Relaxed structures from a DFT study of a Si vacancy near the interface of SiO2 on 4H-SiC(1-100)

They can include metastable forms and reference structures, such as a clean host or a free molecule. Learned potentials proposed many of the starting structures, and made any amorphous part.

A periodic cell (C80H4O69Si111, net moment 2 μB), relaxed in r2SCAN:
264
Lattice="12.3112 0 0 0 10.0772 0 -0.1149 0.7693 25.09" pbc="T T T"
Si 7.669 5.163 0.203
Si 4.562 5.279 0.181
C 7.799 7.067 0.217
C 4.64 7.193 0.156
H 3.054 10.044 0.178
Si 1.512 5.294 0.345
C 1.521 7.184 0.25
Si 10.805 5.143 0.407
C 10.78 7.033 0.393
Si 6.13 2.691 1.139
Si 3.056 2.787 1.136
C 6.115 4.575 1.056
Si 3.091 7.771 1.128
Si 6.198 7.771 1.057
Si 0.017 2.654 1.194
Si 9.217 2.692 1.237
C 9.2 4.537 1.161
C 3.07 4.677 1.2
Si 0.005 7.761 1.201
Si 9.25 7.751 1.217
C 3.069 9.642 1.2
C 9.223 9.646 1.189
C 12.268 9.641 1.212
C 6.198 9.654 1.161
C 0.046 4.542 1.254
Si 4.623 0.208 2.019
C 4.583 2.104 2.003
Si 1.53 0.2 2.064
Si 7.693 0.185 2.095
Si 10.75 0.173 2.111
C 1.561 2.111 2.069
C 7.662 2.082 2.074
C 10.766 2.07 2.082
Si 6.156 5.216 2.876
C 3.1 7.143 2.907
C 6.185 7.116 2.856
Si 0.033 5.213 3.043
Si 9.235 5.203 2.961
Si 3.098 5.264 2.959
C 0.009 7.102 2.96
C 9.245 7.096 2.969
Si 4.599 2.713 3.793
Si 7.677 2.699 3.835
Si 10.765 2.688 3.839
C 4.632 4.603 3.797
C 7.684 4.586 3.815
Si 1.56 7.718 3.822
Si 7.697 7.729 3.82
Si 4.638 7.763 3.777
C 1.532 9.608 3.834
C 4.62 9.648 3.8
Si 1.543 2.747 3.861
C 10.789 4.57 3.884
Si 10.784 7.695 3.866
C 7.691 9.617 3.851
C 10.757 9.592 3.869
C 1.6 4.687 4.013
Si -0.005 0.153 4.718
Si 3.068 0.186 4.694
Si 6.145 0.189 4.706
Si 9.225 0.165 4.741
C -0.009 2.046 4.685
C 3.067 2.081 4.691
C 6.131 2.08 4.69
C 9.219 2.065 4.727
C 1.89 5.373 5.401
Si 4.609 5.249 5.556
Si 7.685 5.218 5.595
C 1.606 6.923 5.568
C 10.795 7.031 5.64
C 4.633 7.138 5.563
C 7.693 7.109 5.598
Si 10.839 5.085 5.744
C 2.947 4.7 6.347
Si 12.175 2.724 6.418
Si 2.996 2.768 6.425
Si 6.112 2.709 6.454
Si 9.19 2.681 6.506
C 6.124 4.595 6.46
C 9.207 4.562 6.525
Si 0.017 7.652 6.497
Si 3.08 7.73 6.466
Si 9.239 7.706 6.501
Si 6.152 7.752 6.472
C -0.006 9.577 6.482
C 3.037 9.631 6.466
C 6.131 9.64 6.479
C 9.223 9.604 6.506
C 1.44 2.144 7.313
C 4.545 2.116 7.301
Si 4.573 10.278 7.339
C 7.641 2.068 7.358
C 10.723 2.059 7.409
Si 10.76 10.23 7.393
Si 1.491 10.282 7.351
Si 7.671 10.253 7.373
Si 6.094 5.233 8.223
Si 2.983 5.26 8.203
C 6.131 7.125 8.241
Si 9.175 5.219 8.288
Si 12.15 5.28 8.289
C 3.043 7.144 8.26
C 9.199 7.112 8.283
C 12.263 7.15 8.313
Si 1.444 2.722 9.097
Si 4.555 2.724 9.057
Si 7.634 2.71 9.122
C 1.427 4.609 9.085
C 4.548 4.612 9.111
C 7.613 4.598 9.106
Si 4.605 7.748 9.131
C 4.577 9.635 9.109
C 7.664 9.635 9.147
C 1.485 9.661 9.141
Si 10.722 2.711 9.194
Si 1.502 7.773 9.152
Si 7.66 7.751 9.155
Si 10.711 7.76 9.197
C 10.74 9.642 9.183
C 10.671 4.601 9.251
C 3.014 2.07 9.889
C 6.072 2.082 9.945
C 9.164 2.084 10.03
Si 3.039 10.25 9.996
Si 6.106 10.274 9.987
Si 9.195 10.28 10.05
C -0.039 2.11 10.104
Si -0.04 10.284 10.084
Si 7.613 5.242 10.849
Si 4.604 5.233 10.944
Si 1.44 5.255 10.883
C 1.496 7.144 10.923
C 4.641 7.126 10.916
C 7.657 7.14 10.941
Si 10.68 5.265 11.044
C 10.688 7.157 11.003
Si 3.001 2.711 11.592
Si 6.032 2.685 11.699
C 2.992 4.6 11.711
Si 9.178 2.696 11.802
C 6.16 4.559 11.841
C 9.083 4.573 11.793
Si 3.088 7.711 11.764
Si -0.052 7.775 11.81
Si 6.149 7.809 11.829
C 3.05 9.582 11.781
C 6.113 9.684 11.756
C 9.198 9.702 11.842
Si -0.041 2.765 11.923
C 12.241 4.661 11.924
Si 9.151 7.825 11.881
C -0.04 9.638 11.882
C 1.585 2.058 12.642
C 4.481 2.099 12.572
C 7.566 2.125 12.627
Si 4.565 10.287 12.642
C 10.709 2.098 12.717
Si 1.548 10.231 12.687
Si 7.62 10.336 12.672
Si 10.739 10.302 12.793
O 8.643 4.951 13.159
O 3.261 6.936 13.217
O 12.227 7.115 13.313
Si 2.964 5.344 13.427
Si 7.098 4.455 13.517
O 6.356 7.504 13.46
O 8.95 7.569 13.514
Si 0.065 5.516 13.613
H 10.647 2.489 13.742
O 2.097 2.532 13.941
O 7.25 2.841 13.878
H 4.6 9.835 14.048
Si 3.741 2.782 14.11
O 1.547 5.254 14.188
O 1.713 9.725 14.219
O 7.582 9.728 14.188
O 3.985 4.411 14.292
Si 7.629 8.098 14.339
O 10.805 9.836 14.366
O 11.368 5.093 14.802
O 6.606 5.133 14.862
O 4.184 2.09 15.476
O 2.78 7.742 15.74
Si 1.747 9.001 15.662
O 7.629 7.821 15.934
Si 11.173 9.412 15.892
O 0.222 8.52 15.954
Si 11.325 4.687 16.368
Si 6.094 5.166 16.389
O 11.013 3.098 16.455
O 5.065 6.416 16.466
O 9.943 8.669 16.599
O 11.505 0.616 16.805
Si 3.975 7.534 16.831
O 2.264 10.095 16.756
Si 4.182 2.845 16.909
O 5.474 3.786 16.962
O 2.943 3.873 17.078
O 0.439 4.937 17.137
O 10.115 5.458 17.092
O 4.614 9.035 17.085
Si 8.493 8.352 17.241
O 7.416 5.265 17.264
Si 11.695 2.037 17.471
O 0.935 2.429 17.708
Si 3.577 10.154 17.721
Si 1.527 3.936 17.833
O 4.154 1.58 17.926
Si 8.79 5.534 18.018
O 7.779 9.644 17.968
O 3.247 7.113 18.222
O 8.661 7.144 18.347
O 11.038 2.15 18.936
O 8.888 4.367 19.16
O 3.197 9.598 19.199
O 1.814 4.339 19.372
Si 8.032 10.204 19.505
Si 3.351 8.019 19.565
O 9.605 9.788 19.626
O 7.903 1.786 19.791
O 4.84 7.772 20.139
Si 8.57 3.249 20.327
O 11.72 8.166 20.349
Si 11.294 2.166 20.537
O 2.112 7.608 20.492
O 7.032 9.314 20.479
Si 10.692 9.377 20.748
Si 1.218 4.346 20.875
O 11.553 0.647 21.048
O 0.214 3.087 21.019
O 9.919 2.795 21.108
O 0.403 5.744 21.067
Si 0.631 7.35 21.08
Si 6.132 8.061 21.068
O 6.964 6.674 21.249
O 7.798 4.177 21.451
O 2.445 4.156 21.952
O 9.707 8.973 21.956
Si 7.83 5.645 22.174
O 9.275 6.419 22.363
O 5.508 8.333 22.528
O 0.635 7.906 22.586
Si 9.409 7.886 23.081
O 2.958 8.964 23.124
Si 2.752 4.51 23.503
Si 4.499 8.927 23.616
O 7.351 5.466 23.728
Si 1.428 8.793 23.657
O 0.798 10.311 23.703
O 4.995 10.492 23.738
O 4.106 5.42 23.764
O 7.678 0.894 23.864
O 10.528 0.875 23.905
O 1.466 5.417 23.934
O 8.031 8.238 23.914
H 10.782 5.478 24.091
O 10.682 8.114 24.064
Si 12.015 1.045 24.585
Si 6.201 1.115 24.556
Si 9.099 1.203 24.611
O 2.875 3.262 24.578
O 5.989 2.725 24.748
O -0.058 2.664 24.797
O 9.103 2.826 24.823

A periodic cell (C80H4O69Si111, charge -1, net moment 3 μB), relaxed in r2SCAN:
264
Lattice="12.3112 0 0 0 10.0772 0 -0.1149 0.7693 25.09" pbc="T T T"
C 4.616 7.194 0.149
Si 7.633 5.167 0.191
Si 4.54 5.279 0.168
C 7.768 7.073 0.204
C 1.498 7.185 0.238
H 3.047 10.034 0.172
Si 10.753 5.146 0.345
Si 1.488 5.292 0.317
C 10.748 7.038 0.367
C 6.085 4.579 1.049
Si 6.103 2.695 1.141
Si 3.033 2.788 1.126
C 9.16 4.544 1.127
Si 3.065 7.763 1.134
Si 6.17 7.775 1.057
Si -0.006 2.657 1.16
Si 9.194 2.7 1.23
C 12.299 4.541 1.161
C 3.054 4.683 1.173
Si 9.222 7.761 1.199
Si 12.286 7.761 1.186
C 3.053 9.631 1.194
C 12.239 9.639 1.19
C 6.175 9.658 1.16
C 9.2 9.657 1.18
Si 1.507 0.197 2.04
Si 4.598 0.207 2.026
C 1.536 2.081 2.023
C 4.559 2.105 2.005
Si 7.672 0.193 2.094
Si 10.733 0.19 2.1
C 7.641 2.089 2.069
C 10.751 2.084 2.073
Si 6.116 5.219 2.878
Si 9.189 5.214 2.919
C 3.065 7.141 2.912
C 6.155 7.12 2.852
C 9.213 7.112 2.946
C 12.287 7.106 2.938
Si 12.291 5.209 2.964
Si 3.051 5.255 2.96
C 1.522 4.55 3.693
Si 1.52 2.717 3.827
Si 4.572 2.715 3.804
Si 7.658 2.71 3.833
Si 10.753 2.709 3.84
C 4.597 4.603 3.802
C 7.651 4.597 3.799
C 10.73 4.594 3.814
Si 1.519 7.73 3.827
Si 7.67 7.738 3.813
Si 10.756 7.735 3.839
Si 4.606 7.755 3.786
C 1.506 9.638 3.812
C 4.602 9.643 3.804
C 7.674 9.627 3.848
C 10.741 9.623 3.854
Si -0.021 0.183 4.726
Si 3.049 0.183 4.702
Si 6.128 0.19 4.711
Si 9.21 0.185 4.737
C 3.05 2.077 4.7
C 6.117 2.083 4.693
C 9.206 2.082 4.719
C 12.288 2.079 4.712
Si 4.578 5.233 5.579
Si 7.662 5.228 5.587
Si 10.753 5.231 5.593
C 4.607 7.127 5.57
C 7.671 7.12 5.589
C 10.744 7.118 5.608
C 1.515 7.27 5.606
Si -0.023 2.717 6.481
Si 3.035 2.718 6.467
Si 6.123 2.71 6.463
Si 9.215 2.711 6.496
C 6.13 4.597 6.463
C 9.198 4.599 6.481
Si -0.024 7.72 6.5
Si 3.059 7.722 6.48
Si 6.135 7.744 6.471
Si 9.211 7.743 6.489
C 3.058 9.632 6.485
C 6.136 9.632 6.483
C 9.213 9.631 6.506
C 12.276 9.63 6.504
C 3.188 4.548 6.571
C 12.133 4.545 6.58
C 4.595 2.071 7.334
C 1.499 2.076 7.361
C 7.666 2.082 7.358
C 10.747 2.08 7.404
Si 1.509 10.26 7.371
Si 4.593 10.261 7.357
Si 7.673 10.266 7.372
Si 10.752 10.266 7.398
Si 6.12 5.223 8.234
C 6.146 7.117 8.247
Si -0.039 5.229 8.277
Si 3.044 5.228 8.273
Si 9.214 5.227 8.263
C -0.037 7.12 8.297
C 3.064 7.119 8.279
C 9.212 7.122 8.271
Si 1.489 2.702 9.123
Si 4.594 2.71 9.079
Si 7.665 2.709 9.124
C 7.657 4.597 9.105
Si 4.621 7.73 9.144
C 4.599 9.615 9.129
Si 10.752 2.718 9.186
C 1.491 4.589 9.16
C 4.612 4.597 9.185
C 10.725 4.609 9.232
Si 1.515 7.743 9.152
Si 7.677 7.748 9.151
Si 10.734 7.747 9.185
C 1.503 9.63 9.16
C 7.681 9.634 9.15
C 10.756 9.636 9.183
C 3.054 2.049 9.918
C 6.111 2.071 9.967
C 9.196 2.08 10.031
Si 3.061 10.229 10.008
Si 6.13 10.265 9.997
Si 9.218 10.275 10.049
C -0.013 2.099 10.114
Si -0.022 10.272 10.083
Si 1.485 5.236 10.918
Si 7.65 5.234 10.85
C 1.52 7.127 10.939
C 4.666 7.114 10.938
C 7.682 7.134 10.943
Si 4.65 5.22 10.987
Si 10.716 5.258 11.027
C 10.713 7.151 11.003
Si 3.036 2.701 11.612
Si 6.069 2.677 11.716
Si 9.209 2.688 11.799
C 3.034 4.588 11.756
C 9.122 4.565 11.791
Si 3.111 7.697 11.779
Si -0.028 7.764 11.814
Si 6.174 7.801 11.834
C 3.075 9.569 11.8
C 6.139 9.675 11.77
C 9.221 9.694 11.845
Si -0.014 2.756 11.927
C 6.21 4.55 11.871
C -0.044 4.651 11.938
Si 9.178 7.816 11.879
C -0.019 9.627 11.888
C 4.516 2.09 12.597
C 7.604 2.116 12.641
C 1.612 2.05 12.653
C 10.736 2.088 12.722
Si 1.568 10.223 12.687
Si 4.592 10.276 12.655
Si 7.649 10.328 12.679
Si 10.762 10.293 12.791
O 8.698 4.94 13.167
O 3.28 6.927 13.24
O 12.243 7.108 13.322
Si 7.154 4.444 13.53
Si 2.989 5.334 13.457
O 6.382 7.493 13.469
O 8.976 7.562 13.517
Si 0.084 5.508 13.616
H 10.668 2.479 13.747
O 7.307 2.832 13.899
O 2.121 2.519 13.958
Si 3.765 2.774 14.126
H 4.625 9.822 14.062
O 1.563 5.248 14.209
O 1.717 9.722 14.225
O 7.61 9.719 14.198
O 4.003 4.402 14.338
Si 7.655 8.089 14.338
O 10.82 9.83 14.371
O 11.381 5.094 14.807
O 6.651 5.119 14.878
O 4.198 2.077 15.496
O 2.789 7.745 15.745
Si 1.755 9.002 15.664
O 7.648 7.809 15.936
Si 11.184 9.411 15.894
O 0.232 8.52 15.97
Si 11.327 4.686 16.368
Si 6.104 5.163 16.39
O 11.013 3.099 16.459
O 5.072 6.415 16.46
O 9.954 8.672 16.609
O 11.511 0.616 16.809
Si 3.983 7.532 16.832
O 2.273 10.101 16.754
Si 4.189 2.843 16.92
O 5.478 3.788 16.971
O 2.947 3.866 17.09
O 0.438 4.935 17.144
O 10.112 5.456 17.088
O 4.619 9.033 17.099
Si 8.502 8.351 17.241
O 7.406 5.274 17.295
Si 11.693 2.037 17.474
O 0.933 2.428 17.716
Si 3.579 10.155 17.725
Si 1.526 3.933 17.838
O 4.161 1.579 17.943
Si 8.794 5.537 18.024
O 7.773 9.641 17.96
O 3.247 7.107 18.218
O 8.675 7.148 18.354
O 11.03 2.152 18.936
O 8.9 4.366 19.161
O 3.178 9.597 19.196
O 1.808 4.341 19.374
Si 8.021 10.205 19.498
Si 3.332 8.016 19.561
O 9.597 9.796 19.612
O 7.893 1.788 19.782
O 4.819 7.779 20.136
Si 8.562 3.25 20.325
O 11.696 8.16 20.344
Si 11.284 2.164 20.538
O 2.086 7.602 20.474
O 7.016 9.316 20.467
Si 10.674 9.377 20.741
Si 1.21 4.345 20.877
O 0.204 3.085 21.015
O 11.543 10.72 21.04
O 9.907 2.789 21.109
O 0.386 5.739 21.061
Si 0.61 7.347 21.077
Si 6.109 8.068 21.066
O 6.929 6.672 21.23
O 7.781 4.181 21.436
O 2.444 4.151 21.939
O 9.671 8.985 21.936
Si 7.801 5.653 22.161
O 9.24 6.438 22.328
O 5.486 8.344 22.522
O 0.618 7.908 22.576
Si 9.374 7.898 23.065
O 2.938 8.968 23.11
Si 2.753 4.515 23.492
Si 4.476 8.931 23.618
O 4.109 5.423 23.738
O 7.32 5.475 23.709
Si 1.41 8.796 23.654
O 0.77 10.31 23.682
O 4.974 10.496 23.733
O 7.652 0.901 23.858
O 10.497 0.874 23.886
O 1.468 5.433 23.896
O 7.995 8.24 23.894
H 10.674 5.508 24.02
O 10.651 8.134 24.038
Si 11.986 1.041 24.569
Si 6.176 1.119 24.56
Si 9.075 1.209 24.605
O 2.867 3.265 24.56
O 5.966 2.729 24.747
O -0.093 2.661 24.763
O 9.083 2.831 24.815

A periodic cell (C80H4O69Si111, charge +1, net moment 1 μB), relaxed in r2SCAN:
264
Lattice="12.3112 0 0 0 10.0772 0 -0.1149 0.7693 25.09" pbc="T T T"
Si 7.66 5.18 0.194
Si 4.555 5.296 0.175
C 7.793 7.085 0.21
C 1.517 7.203 0.246
C 4.633 7.21 0.153
H 3.047 10.065 0.179
Si 1.509 5.314 0.341
Si 10.802 5.163 0.401
C 10.775 7.053 0.389
Si 6.192 7.788 1.049
Si 6.123 2.708 1.134
Si 3.051 2.807 1.139
C 6.107 4.592 1.054
Si 3.086 7.79 1.119
Si 0.015 2.676 1.197
Si 9.213 2.71 1.239
C 9.195 4.556 1.158
C 3.064 4.696 1.202
Si 0.002 7.782 1.191
Si 9.243 7.773 1.204
C 3.063 9.661 1.202
C 6.193 9.671 1.159
C 9.22 9.668 1.188
C 12.265 9.663 1.212
C 0.04 4.563 1.258
Si 4.619 0.225 2.016
C 4.578 2.12 2.006
Si 1.525 0.222 2.062
Si 7.688 0.202 2.089
Si 10.748 0.197 2.105
C 1.553 2.132 2.083
C 7.657 2.099 2.073
C 10.768 2.093 2.096
Si 6.144 5.232 2.866
Si 9.211 5.227 2.939
C 6.179 7.132 2.852
C 3.093 7.165 2.905
Si 0.036 5.239 3.036
Si 3.094 5.285 2.954
C 0.003 7.126 2.959
C 9.238 7.119 2.962
Si 4.596 2.727 3.792
Si 7.667 2.713 3.829
Si 10.753 2.705 3.849
C 4.625 4.617 3.796
C 7.673 4.603 3.809
Si 1.557 7.74 3.818
Si 7.686 7.747 3.813
Si 10.777 7.733 3.843
Si 4.634 7.777 3.774
C 1.522 9.638 3.84
C 7.686 9.633 3.849
C 4.616 9.662 3.801
Si 1.549 2.775 3.869
C 10.778 4.589 3.875
C 10.757 9.627 3.871
C 1.597 4.707 4.015
Si -0.008 0.177 4.733
Si 3.068 0.198 4.696
Si 6.14 0.2 4.706
Si 9.215 0.182 4.738
C -0.015 2.117 4.738
C 3.066 2.093 4.698
C 6.127 2.092 4.691
C 9.211 2.081 4.728
C 1.89 5.384 5.401
Si 7.652 5.232 5.584
Si 10.695 5.2 5.639
Si 4.601 5.255 5.553
C 1.604 6.933 5.563
C 4.628 7.143 5.56
C 7.682 7.121 5.593
C 10.771 7.076 5.627
Si 3.012 2.768 6.431
C 2.943 4.7 6.35
Si 6.111 2.713 6.455
Si 9.183 2.687 6.5
Si 12.228 2.654 6.513
C 6.113 4.599 6.461
C 9.185 4.576 6.51
Si 0.022 7.651 6.479
Si 3.083 7.73 6.465
Si 9.213 7.731 6.504
Si 6.144 7.758 6.474
C -0.006 9.576 6.489
C 3.041 9.629 6.467
C 6.13 9.646 6.48
C 9.217 9.62 6.506
C 1.476 2.113 7.348
C 4.551 2.113 7.308
Si 4.576 10.275 7.346
C 7.645 2.075 7.36
C 10.725 2.067 7.413
Si 10.758 10.221 7.396
Si 1.506 10.252 7.365
Si 7.665 10.259 7.378
Si 3.001 5.249 8.206
Si 6.095 5.229 8.225
C 6.132 7.121 8.24
Si 9.166 5.221 8.283
Si 12.194 5.205 8.325
C 3.05 7.13 8.257
C 9.194 7.11 8.275
C 12.261 7.08 8.272
Si 1.467 2.689 9.131
Si 4.564 2.712 9.068
Si 7.637 2.703 9.129
C 1.453 4.577 9.099
C 4.556 4.601 9.117
C 7.619 4.59 9.103
Si 1.508 7.737 9.145
Si 4.61 7.738 9.137
C 1.484 9.628 9.146
C 4.58 9.624 9.112
C 7.666 9.63 9.147
Si 10.723 2.689 9.21
C 10.681 4.582 9.222
Si 7.656 7.746 9.16
Si 10.71 7.733 9.187
C 10.749 9.621 9.177
C 3.029 2.045 9.907
C 6.079 2.072 9.951
C 9.17 2.068 10.031
Si 3.046 10.224 10.008
Si 6.109 10.265 9.995
C -0.034 2.09 10.111
Si -0.036 10.261 10.092
Si 9.199 10.262 10.055
Si 1.45 5.237 10.905
Si 7.615 5.232 10.851
C 1.498 7.123 10.918
C 4.645 7.114 10.918
C 7.661 7.129 10.939
Si 4.612 5.221 10.954
Si 10.691 5.253 11.04
C 10.694 7.142 10.992
Si 3.012 2.692 11.61
Si 6.038 2.673 11.71
C 3.002 4.583 11.718
Si 9.184 2.679 11.808
C 6.168 4.547 11.843
C 9.09 4.555 11.779
Si 3.093 7.696 11.768
Si -0.048 7.76 11.811
Si 6.154 7.798 11.835
C 3.054 9.565 11.788
C 6.118 9.672 11.759
C 9.204 9.688 11.842
Si -0.035 2.747 11.937
C 12.244 4.643 11.922
Si 9.154 7.812 11.883
C -0.035 9.621 11.885
C 4.49 2.084 12.585
C 7.574 2.112 12.63
C 1.591 2.042 12.652
C 10.713 2.082 12.723
Si 1.552 10.213 12.698
Si 4.572 10.272 12.654
Si 7.626 10.323 12.678
Si 10.744 10.284 12.803
O 8.659 4.939 13.144
O 3.26 6.921 13.218
O 12.226 7.098 13.308
Si 2.969 5.33 13.439
Si 7.113 4.447 13.523
O 6.364 7.491 13.461
O 8.955 7.553 13.511
Si 0.062 5.502 13.622
H 10.649 2.472 13.749
O 2.103 2.519 13.948
O 7.265 2.832 13.878
Si 3.748 2.768 14.127
H 4.606 9.814 14.057
O 1.546 5.236 14.186
O 1.718 9.704 14.223
O 7.59 9.713 14.19
O 3.991 4.398 14.297
Si 7.636 8.083 14.347
O 10.811 9.817 14.369
O 11.364 5.081 14.802
O 6.618 5.126 14.862
O 4.19 2.076 15.488
O 2.787 7.728 15.744
Si 1.753 8.986 15.675
O 7.635 7.809 15.937
Si 11.179 9.402 15.903
O 0.226 8.507 15.958
Si 11.329 4.678 16.375
Si 6.104 5.156 16.394
O 11.017 3.091 16.457
O 5.071 6.404 16.465
O 9.944 8.663 16.603
O 11.514 0.61 16.803
Si 3.982 7.521 16.839
O 2.272 10.086 16.758
Si 4.191 2.834 16.924
O 5.485 3.774 16.959
O 2.954 3.863 17.088
O 0.45 4.93 17.128
O 10.124 5.455 17.098
O 4.619 9.022 17.091
Si 8.495 8.346 17.249
O 7.428 5.257 17.261
Si 11.7 2.031 17.474
O 0.939 2.425 17.712
Si 3.583 10.142 17.728
Si 1.532 3.93 17.836
O 4.164 1.568 17.936
Si 8.797 5.529 18.024
O 7.777 9.64 17.966
O 3.252 7.099 18.227
O 8.662 7.139 18.353
O 11.038 2.145 18.937
O 8.894 4.366 19.166
O 3.195 9.586 19.202
O 1.808 4.343 19.374
Si 8.031 10.206 19.502
Si 3.35 8.007 19.57
O 9.605 9.789 19.619
O 7.902 1.786 19.79
O 4.838 7.765 20.148
Si 8.572 3.245 20.329
O 11.714 8.162 20.346
Si 11.293 2.162 20.538
O 2.11 7.598 20.496
O 7.031 9.316 20.477
Si 10.691 9.377 20.74
Si 1.21 4.346 20.876
O 0.211 3.084 21.023
O 11.555 10.72 21.049
O 9.917 2.787 21.113
O 0.396 5.743 21.078
Si 0.626 7.349 21.078
Si 6.132 8.064 21.066
O 6.968 6.68 21.252
O 7.802 4.177 21.456
O 2.438 4.158 21.957
O 9.702 8.98 21.951
Si 7.831 5.647 22.171
O 9.274 6.422 22.376
O 5.512 8.342 22.53
O 0.628 7.918 22.583
Si 9.405 7.896 23.075
O 2.955 8.979 23.12
Si 2.743 4.518 23.502
Si 1.424 8.81 23.645
Si 4.497 8.941 23.606
O 7.344 5.473 23.728
O 0.799 10.329 23.705
O 4.991 10.506 23.736
O 4.096 5.43 23.766
O 7.676 0.917 23.865
O 10.528 0.892 23.904
O 1.458 5.427 23.939
O 8.028 8.258 23.913
H 10.783 5.487 24.091
O 10.678 8.131 24.062
Si 6.196 1.132 24.549
Si 12.015 1.065 24.58
Si 9.099 1.223 24.605
O 2.865 3.275 24.588
O 5.982 2.742 24.748
O -0.062 2.684 24.806
O 9.111 2.845 24.829
